Compound; Symmetry; System; Theory; Remark; Result
Ti3Hf2CN4; R-3m, no. 166; V_N^× center (next to 6 Ti), 40-atom cell, from the pure elements; r2SCAN; -; defect formation enthalpy ΔH_f 3.01 eV
Zn2PBr; -; Se_P center in a sheet, 25% Se; PBEsol; doubtful; calculated maximum bandgap in the neighbourhood of the Fermi energy 0.793 eV